Simulation summary

Crystal  Case  Functional  Remark  Initial-state O 1s binding-energy shift (relative to its element's mean in the defect-free film) [eV]  Initial-state O 1s binding-energy shift (relative to the same atom without the defect) [eV]
amorphous In-Ga-Zn oxide (In:Ga:Zn = 2:1:2)  O atom (bonded to 2 In and 1 Ga; 3.09 Å from the defect) at an O vacancy (charge +2; the missing O was bonded to 1 In, 1 Ga and 1 Zn; nearest metals Zn at 2.7 Å, Zn at 2.7 Å, Ga at 2.8 Å, In at 3.1 Å and Ga at 3.6 Å)  r²SCAN  not checked against measurements; a learned potential made the glass; includes a lasting rearrangement of the glass; without the cell's charged background, about 0.2 eV higher per unit of positive charge; with the core hole its sign may differ  0.25  -0.27
amorphous indium gallium zinc oxide with an atomic ratio of In:Ga:Zn = 4:1:1  O atom (bonded to 4 In; to 5 In without the defect; 2.81 Å from the defect) at an O vacancy (charge +2; the missing O was bonded to 3 In and 2 Zn; nearest metals In at 2.3 Å, Zn at 2.5 Å, In at 2.5 Å, Zn at 2.5 Å and In at 2.6 Å)  r²SCAN  not checked against measurements; a learned potential made the glass; includes a lasting rearrangement of the glass; without the cell's charged background, about 0.2 eV higher per unit of positive charge; with the core hole its sign may differ  0.44  0.30
a-In-Ga-O (cation ratio In:Ga = 1:5)  O atom (bonded to 1 In and 2 Ga; 3.22 Å from the defect) at interstitial H (charge -1; as a hydroxyl; nearest metals Ga at 2.5 Å, Ga at 2.5 Å, Ga at 2.6 Å, Ga at 2.6 Å and Ga at 2.9 Å)  r²SCAN  not checked against measurements; a learned potential made the glass; metals trap two of the electrons, and in HSE06 such forms are almost never as stable as charge +1; includes a lasting rearrangement of the glass; without the cell's charged background, about 0.2 eV higher per unit of positive charge; with the core hole its sign may differ  0.40  0.03
amorphous indium gallium zinc oxide with an atomic ratio of In:Ga:Zn = 3:1:1  O atom (bonded to 2 In and 1 Ga; 3.24 Å from the defect) at an O vacancy (charge +2; the missing O was bonded to 4 In; nearest metals In at 2.2 Å, In at 2.4 Å, In at 2.5 Å, In at 2.8 Å and Zn at 3.3 Å)  r²SCAN  not checked against measurements; a learned potential made the glass; includes a lasting rearrangement of the glass; without the cell's charged background, about 0.2 eV higher per unit of positive charge; with the core hole its sign may differ  -0.40  0.20
amorphous indium gallium zinc oxide with an atomic ratio of In:Ga:Zn = 1:4:1  O atom (bonded to 2 In and 2 Ga; 3.32 Å from the defect) at interstitial H (charge +1; as a hydroxyl; nearest metals Zn at 2.5 Å, Ga at 2.6 Å, In at 2.6 Å, Ga at 2.8 Å and Ga at 2.8 Å)  r²SCAN  not checked against measurements; a learned potential made the glass; includes a lasting rearrangement of the glass; without the cell's charged background, about 0.2 eV higher per unit of positive charge; with the core hole its sign may differ  0.22  0.14
amorphous indium gallium zinc oxide with an atomic ratio of In:Ga:Zn = 2:1:3  O atom (bonded to 4 Zn; 2.43 Å from the defect) at an O vacancy holding two H (charge 0; as two H on metals; the missing O was bonded to 2 In and 2 Zn; nearest metals In at 2.2 Å, In at 2.2 Å, Zn at 2.4 Å, Zn at 3.1 Å and Zn at 3.1 Å)  r²SCAN  not checked against measurements; a learned potential made the glass; with the core hole its sign may differ  0.23  -0.23
non-crystalline In$_{2}$O$_{3}$  O atom (bonded to 4 In; 3.40 Å from the defect) at interstitial H (charge +1; as a hydroxyl; nearest metals In at 2.5 Å, In at 2.6 Å, In at 2.6 Å, In at 3.0 Å and In at 3.4 Å)  r²SCAN  not checked against measurements; a learned potential made the glass; without the cell's charged background, about 0.2 eV higher per unit of positive charge; with the core hole its sign may differ  -0.07  0.08
amorphous indium gallium zinc oxide with an atomic ratio of In:Ga:Zn = 2:3:1  O atom (neighbours Ga at 1.93 Å (which has 5 O), In at 2.05 Å (5 O), In at 2.15 Å (5 O); 2.51 Å from the defect) at an O vacancy with one H 2.5 Å away (charge -1; as H on metal; the missing O was bonded to 2 In, 1 Ga and 1 Zn; the metals nearest to the vacant site are In at 1.6 Å, Ga at 1.7 Å, Zn at 2.3 Å, In at 2.6 Å and In at 3.5 Å)  r²SCAN  not checked against measurements; a learned potential made the glass; metals trap two of the electrons, and in HSE06 such forms are almost never as stable as charge +1; without the cell's charged background, about 0.2 eV higher per unit of positive charge; with the core hole its sign may differ  -0.68  -0.72
a-In-Zn-O (cation ratio In:Zn = 2:1)  O atom (bonded to 3 In; 3.09 Å from the defect) at an O vacancy holding one H (charge -1; as H on metal; the missing O was bonded to 3 In; nearest metals In at 1.8 Å, In at 2.0 Å, In at 3.0 Å, In at 3.5 Å and Zn at 3.5 Å)  r²SCAN  not checked against measurements; a learned potential made the glass; it may ionize in a larger cell; metals trap two of the electrons, and in HSE06 such forms are almost never as stable as charge +1; includes a lasting rearrangement of the glass; without the cell's charged background, about 0.2 eV higher per unit of positive charge; with the core hole its sign may differ  -0.12  -0.23
a-In-Zn-O (cation ratio In:Zn = 5:1)  O atom (bonded to 3 In and 1 Zn; 3.90 Å from the defect) at an O vacancy holding two H (charge 0; as two H on metals; the missing O was bonded to 3 In; nearest metals In at 1.8 Å, In at 2.2 Å, In at 2.3 Å, In at 3.1 Å and In at 3.3 Å)  r²SCAN  not checked against measurements; a learned potential made the glass; includes a lasting rearrangement of the glass; with the core hole its sign may differ  0.21  0.09
a-In-Ga-O (cation ratio In:Ga = 2:1)  O atom (bonded to 2 In and 1 Ga; 3.75 Å from the defect) at interstitial H (charge +1; as a hydroxyl; nearest metals Ga at 2.4 Å, In at 2.6 Å, Ga at 2.7 Å, In at 2.7 Å and Ga at 2.8 Å)  r²SCAN  not checked against measurements; a learned potential made the glass; without the cell's charged background, about 0.2 eV higher per unit of positive charge; with the core hole its sign may differ  -0.18  0.20
amorphous Ga-Zn oxide (Ga:Zn = 1:2)  O atom (bonded to 4 Zn; 2.81 Å from the defect) at an O vacancy (charge 0; the missing O was bonded to 1 Ga and 3 Zn; nearest metals Zn at 1.4 Å, Ga at 1.7 Å, Zn at 1.9 Å, Zn at 2.4 Å and Zn at 3.4 Å)  r²SCAN  not checked against measurements; a learned potential made the glass; with the core hole its sign may differ  -0.12  0.31
amorphous indium gallium zinc oxide with an atomic ratio of In:Ga:Zn = 10:1:1  O atom (bonded to 3 In; 3.57 Å from the defect) at interstitial H (charge +1; as a hydroxyl; nearest metals In at 2.8 Å, In at 2.9 Å, In at 2.9 Å, In at 3.0 Å and In at 3.0 Å)  r²SCAN  not checked against measurements; a learned potential made the glass; includes a lasting rearrangement of the glass; without the cell's charged background, about 0.2 eV higher per unit of positive charge; with the core hole its sign may differ  -0.82  0.16
a-In-Ga-O (cation ratio In:Ga = 3:1)  O atom (bonded to 2 In and 1 Ga; to 3 In and 1 Ga without the defect; 3.36 Å from the defect) at interstitial H (charge +1; as a hydroxyl; nearest metals In at 2.7 Å, In at 2.7 Å, In at 2.8 Å, In at 2.9 Å and In at 3.0 Å)  r²SCAN  not checked against measurements; a learned potential made the glass; includes a lasting rearrangement of the glass; without the cell's charged background, about 0.2 eV higher per unit of positive charge; with the core hole its sign may differ  -0.72  -0.31
a-Ga-Zn-O (cation ratio Ga:Zn = 1:5)  O atom (bonded to 1 Ga and 3 Zn; 3.94 Å from the defect) at interstitial H (charge -1; as a hydroxyl; nearest metals Zn at 2.3 Å, Zn at 2.3 Å, Ga at 2.4 Å, Zn at 2.4 Å and Zn at 2.6 Å)  r²SCAN  not checked against measurements; a learned potential made the glass; it may ionize in a larger cell; metals trap two of the electrons, and in HSE06 such forms are almost never as stable as charge +1; without the cell's charged background, about 0.2 eV higher per unit of positive charge; with the core hole its sign may differ  -0.16  -0.02
amorphous InGaZnO4 (cooled at 3 K/ps)  O atom (bonded to 2 In and 2 Ga; 3.97 Å from the defect) at an O vacancy holding one H (charge -1; as H on metal; the missing O was bonded to 2 In and 2 Zn; nearest metals In at 1.7 Å, Zn at 1.9 Å, In at 2.1 Å, Zn at 2.4 Å and Ga at 3.4 Å)  r²SCAN  not checked against measurements; a learned potential made the glass; it may ionize in a larger cell; metals trap two of the electrons, and in HSE06 such forms are almost never as stable as charge +1; without the cell's charged background, about 0.2 eV higher per unit of positive charge; with the core hole its sign may differ  0.62  -0.12